At the rev-vdW-DF2 level, SiHCl3* on Ru(0001) (remark: some starts fell apart, so it may be short-lived) shows a nearest surface Ru distance from adsorbate Cl of 2.68 Å, a Cl–Si bond length in the adsorbate of 2.06 Å and a Si–H bond length in the adsorbate of 1.48 Å.

At the RPBE level, HCl on the bare RuO2(110) surface (coverage 0.85 per nm², reacted: split into Cl (on Ru) and H (on O), 1 Cl-H bond opened) (remark: the slab's magnetism is unchecked) shows a minimum Cl-Ru distance between adsorbate Cl and surface Ru of 2.37 Å.